First-principles data

orthorhombic HgF2 (Pnma) | PET-MAD-S 1.6 (machine-learned potential) (remark: without LO-TO splitting) | top optical phonon 374 cm-1